First-principles data

Compound, Symmetry, System, Functional, Remark, Result
CaPtPb2O6, Cmmm, -, DFT (PBEsol), "doubtful: the average over energy may be far from the value at the Fermi level itself, and can even change the other way", average DOS within approximately ±0.2 eV of the Fermi level 0.306 states/eV per atom
Ru5Rh, P-62m, -, hybrid DFT (HSE06), -, average DOS within approximately ±0.2 eV of the Fermi level 0.652 states/eV per atom
Pb2CdSnTe4, P4mm, -1.6% biaxial strain in the (110) plane, optB88-vdW, -, average DOS within approximately ±0.2 eV of the Fermi level 0.122 states/eV per atom; elastic strain energy 5.991 meV per atom; average in-plane stress (σxx + σyy)/2 (tensile > 0) -1.834 GPa
Mg2Cu3S4Te, R3m, +3% axial strain along [0001] at fixed cross-section, DFT (r2SCAN), -, average DOS within approximately ±0.2 eV of the Fermi level 0.643 states/eV per atom; elastic strain energy 6.320 meV per atom; uniaxial stress (tension positive) 3.162 GPa
ZrTaMoSi6, P2, -, BLYP, -, average DOS within approximately ±0.2 eV of the Fermi level 0.329 states/eV per atom
Pb4SiGe5, Cm, on the lattice of Sn4SiGe5, hybrid DFT (HSE06), -, average DOS within approximately ±0.2 eV of the Fermi level 0.055 states/eV per atom
Hf3Te2, I4/mmm, -, optPBE-vdW, -, average DOS within approximately ±0.2 eV of the Fermi level 0.558 states/eV per atom
YTa2Si2C, P4/mmm, keeping the YMo2Si2C lattice, optB88-vdW, -, average DOS within approximately ±0.2 eV of the Fermi level 0.427 states/eV per atom